First-principles data

| crystal | space group | case | method | remark | result |
|---|---|---|---|---|---|
| cubic intermetallic AuSnBi | #216 | (110) slab, film 12.1 angstroms in thickness | r2SCAN | - | avg. NN distance rNN 2.877 angstrom; distance between the top and bottom atomic planes of the slab 10.00 angstrom; smallest interatomic separation 2.768 angstrom |
| zirconium tantalum silicide ZrTaSi | - | (001) slab, thickness: approx. 7 Å, indexing: ordered cell, substitution: Ti for outermost Zr | PBEsol | - | avg. NN distance rNN 2.703 angstrom; thickness t measured between outermost atomic centres 4.417 angstrom; nearest-neighbor distance between a substituted site and the rest of the film 2.706 angstrom |
| monoclinic intermetallic Sr3Mg2Al4 | #12 | (010) slab, film 9.6 angstroms in thickness | PBEsol | - | avg. NN distance rNN 2.937 angstrom; distance between the top and bottom atomic planes of the slab 7.391 angstrom; smallest interatomic separation 2.627 angstrom |
| tetragonal intermetallic Ti2Ag3 | #129 | (100) slab, film 5.0 angstroms in thickness | r2SCAN | doubtful | avg. NN distance rNN 2.737 angstrom; distance between the top and bottom atomic planes of the slab 3.633 angstrom; smallest interatomic separation 2.580 angstrom |